{"compound": "AlSCl7", "space_group": "Pc, monoclinic", "method": "r2SCAN+rVV10", "E_f [eV/atom]": -1.05}
{"compound": "ZrNb2Si", "space_group": "Cmcm, orthorhombic", "method": "DFT (r2SCAN)", "E_f [eV/atom]": -0.51}
{"compound": "Fe2C", "space_group": "P-31m, trigonal", "method": "DFT (r2SCAN)", "E_f [eV/atom]": 0.20, "lab value": "Fe2C (phase not stated): formation enthalpy 4.93 kcal/mol (298 K)"}
{"compound": "Bi3NiMn2O9", "space_group": "C2/c, monoclinic", "method": "r2SCAN+U", "E_f [eV/atom]": -1.52}
{"compound": "Rh4Zn5Ge", "space_group": "C2/m, monoclinic", "method": "DFT (r2SCAN)", "E_f [eV/atom]": -0.43}
{"compound": "La2ScMgO", "space_group": "P4/mmm", "method": "DFT (r2SCAN)", "E_f [eV/atom]": -1.32}
{"compound": "Hf3PTe3", "space_group": "I4132", "method": "DFT (r2SCAN)", "E_f [eV/atom]": -1.09}
{"compound": "Nb4V2Si5", "space_group": "Ibam, orthorhombic", "method": "DFT (r2SCAN)", "E_f [eV/atom]": -0.68}